rev-vdW-DF2 run on Sn4Zn4Te5Se3 (space group Cmm2) finished: density of states N(E) averaged over approximately E_F ± 0.4 eV = 0.131 states/eV per atom, mixing enthalpy with respect to Pmn21 SnZnSe2 and Pmn21 SnZnTe2 = 12.00 meV/atom
DFT-PBEsol run on Ta6W5Mo (space group Immm), (010)-oriented surface, 20.4 Å thick layer finished: WF = 4.84 eV
DFT (LDA) run on γ-TiAl finished: density of states N(E) averaged over approximately E_F ± 0.4 eV = 0.932 states/eV per atom
r2SCAN+D3(BJ) run on Al2S2ClBr (space group Cm) finished: lattice parameter along the a axis = 13.87 angstrom, b lattice parameter = 3.673 angstrom, lattice constant c = 6.604 angstrom